## SrIrFeGe2 [#22]
PBEsol results
remark: doubtful: it relaxed to a cell whose proportions differ from the given one's by over 8%
average volume per atom: 17.9 Å³/atom